Calculated properties

## HfSe3TeZr (Pm, No. 6), two-dimensional structure, 1 layer
PBE+D3(BJ) results
mean distance to the closest neighbouring atom: 2.704 Å
thickness between the outermost atoms: 3.445 Å
lattice parameter a: 3.780 Å
cell length b: 6.548 Å